Calculated properties

crystal; space group; system; method; remark; result
NiSi; No. 62; diffusion of interstitial Fe, c > a > b; PBEsol on r²SCAN geometries; -; m_Fe, lowest-energy state 0.0 Bohr magnetons
CdS; No. 186; iron on a cadmium site at an I2-type (0001) stacking fault, in the q = +1 charge state; r²SCAN; -; "local magnetic moment on Fe in the site adjacent to the fault plane 3.81 Bohr magnetons; local magnetic moment on Fe in the bulk-like region away from the fault 3.82 Bohr magnetons"
GaN; No. 186; Fe_Ga at the (10-10) IDB* inversion domain boundary, in the q = 0 charge state; r²SCAN; -; "local magnetic moment on Fe in the site adjacent to the fault plane 3.90 Bohr magnetons; local magnetic moment on Fe in the bulk-like region away from the fault 3.91 Bohr magnetons"
Cu; No. 225; Fe_Cu at the (111) extrinsic stacking fault; r²SCAN; an electronic state is unsure; "local magnetic moment on Fe in the site adjacent to the fault plane 2.98 Bohr magnetons; local magnetic moment on Fe in the bulk-like region away from the fault 2.96 Bohr magnetons"
Mo; No. 229; Fe_Mo at the (112) CTB; r²SCAN; -; "local magnetic moment on Fe in the site adjacent to the fault plane 2.88 Bohr magnetons; local magnetic moment on Fe in the bulk-like region away from the fault 2.89 Bohr magnetons"
Al; No. 225; Fe_Al at the (111) CTB; r²SCAN; -; "local magnetic moment on Fe in the site adjacent to the fault plane 2.33 Bohr magnetons; local magnetic moment on Fe in the bulk-like region away from the fault 2.31 Bohr magnetons"
NiAl; No. 221; Fe diffusion via vacancies, substituting for Ni, as a complex with a vacant Ni site; optB86b-vdW on r²SCAN geometries; -; m_Fe, lowest-energy state 0.48 Bohr magnetons
InAs; No. 216; Fe_In at the (111) CTB, rotation twin, q = 0; r²SCAN; -; "local magnetic moment on Fe in the site adjacent to the fault plane 3.67 Bohr magnetons; local magnetic moment on Fe in the bulk-like region away from the fault 3.67 Bohr magnetons"